Calculated properties

orthorhombic La<sub>2</sub>CrO<sub>5</sub> [Pnma] | r2SCAN+U | elastic constant (C11): 173 GPa | elastic constant (C12): 89.5 GPa | elastic constant (C13): 83.3 GPa | elastic constant (C22): 234 GPa | elastic constant (C23): 81.4 GPa | elastic constant (C33): 144 GPa
C14H8CuN8 [Cc] | r2SCAN+rVV10 | elastic constant (C44): 3.7 GPa | elastic constant (C55): 6.1 GPa | elastic constant (C66): 1.8 GPa | elastic constant (C15): 6.5 GPa | elastic constant (C25): -0.4 GPa | elastic constant (C35): 1.1 GPa